DFT results

At the rev-vdW-DF2 on r2SCAN+rVV10 geometries level, single Ti atom on free-standing ML 1T-PtSe2 with a top-bottom Se vacancy pair at the shortest possible separation (remark: not checked against measurements; may not be converged; a trap on the path costs more to leave) shows a trans-sheet penetration energy barrier measured from the as-landed position of 0.34 eV.
According to ωB97M-V/C-PCM//B3LYP-D4, the aqueous cleavage of the Si-N bond of Si(OSiH3)2(NH2)-NHSiH3 (a cluster model of silicon oxynitride) by acid hydrolysis with H3O⁺ (3 further explicit waters, etchant at 1 mol/L, associative path) (remark: this method missed its lab check; the change with temperature is unreliable; ωB97M-V's Si-N barriers are far below those from measured etch rates) has a base-10 logarithm of the per-bond Eyring rate in s⁻¹ at 80 °C and an etchant concentration of 1 mol L⁻¹ of 7.7 and a base-10 logarithm of the per-bond Eyring rate in s⁻¹ at 160 °C and an etchant concentration of 1 mol L⁻¹ of 6.5.
According to rev-vdW-DF2//PBE0-D3(BJ), the gas-phase reaction Al(CH3CH(CH2)CH3)2F → AlH(CH3CH(CH2)CH3)F + CH3C(CH2)CH3 (remark: the same calculation in ωB97M-V missed its lab check) has an enthalpy change for the reaction at 298 K of 95.3 kJ/mol.
According to DD-RSH-CAM, Pt_Si in GeSi3 (space group #115) (at the 1c lattice site of an ordered alloy, surrounded by 4 silicon atoms averaging 2.36 Å from the site) has a shortest Pt–Si bond length, q = +1 of 2.34 angstrom, a Pt dopant offset from the lattice site at q = +1 of 0.06 angstrom, a shortest Pt–Si bond length, q = 0 of 2.32 angstrom, a Pt dopant offset from the lattice site at q = 0 of 0.21 angstrom, a shortest Pt–Si bond length, q = -1 of 2.31 angstrom and a Pt dopant offset from the lattice site at q = -1 of 0.17 angstrom.
According to r2SCAN+rVV10, the reaction [C4H9O3P]H* + HfCl4 → [C4H9O3P]HfCl3* + HCl at a full inhibitor layer of butylphosphonic acid (bound by BuPO3H2 + OH* → PC4H10O3* + H2O; 5.4 per nm²) on amorphous Al2O3 with 7.2 OH/nm² (1.11 nm² of surface per supercell) (remark: not checked against measurements; from a constrained structure, not a true saddle; one patch of a glass that a learned potential made; the reference layer relaxed to a lower form; the slab has a lower form; the top may be a constrained point on the way into the layer) has a TS energy relative to separated reactants of 0.39 eV.
At the r2SCAN with half a core hole level, an O atom (of a hydroxyl; neighbours Zn at 1.86 Å (which has 3 O), Zn at 1.96 Å (5 O); H at 0.983 Å; 0.98 Å from the defect) at interstitial H (charge +1; as a hydroxyl; nearest metals Zn at 2.3 Å, Zn at 2.4 Å, Ga at 2.5 Å, Ga at 2.8 Å and In at 3.2 Å) in amorphous InGaZnO4 (cooled at 270 K/ps) (1 eV broadening, energy scale calibrated to ZnO's measured peak) (remark: such values missed their lab check; a learned potential made the glass) shows an O K-edge absorption threshold (taken at a cross-section of 0.25 Mb) of 533.42 eV, a center of gravity of the O K-edge absorption from 528 to 548 eV of 540.29 eV, an O K-edge XAS peak position (1st of 4 peaks) of 537.6 eV, an energy of the 2nd of 4 peaks in the O K-edge XANES of 539.6 eV, an O K-edge absorption peak energy (3rd of 4 peaks) of 542.2 eV and an O K-edge XAS peak position (4th of 4 peaks) of 544.8 eV.
According to r2SCAN-D4//ωB97X-D3(BJ), the protonolysis channel of the gas-phase Rh(CH2CHCH2)3 + CH3CH(CH3)OH reaction leading to Rh(CH3CH(CH3)O)(CH2CHCH2)2 + CH3CHCH2 (remark: the same calculation in ωB97M-V missed its lab check on activation energies; the saddle lies below the separated products) has an enthalpy of activation at 298 K (singlet pathway, from separated reactants) of 30.8 kJ/mol.
According to DFT (r2SCAN), Ta migration by the interstitial mechanism in monoclinic HfO2 (space group P21/c) (path: the lowest for long-range travel along one line, charge +2) (remark: a rival form or path lies close; not checked against measurements) has a migration volume (positive if pressure raises the barrier) of 0.8 Å³.